DFT results

compound	symmetry	method	ΔE_f [eV per atom]
NaTcBr5	C2/c, No. 15	r2SCAN+rVV10	-0.88
Tl2CdCoF6	R-3m, No. 166	r2SCAN+U	-2.25
Sc4ZrNi2Bi	I4/mcm, No. 140	r2SCAN meta-GGA	-0.45
SrGeBi	Cmcm, No. 63	r2SCAN+rVV10	-0.54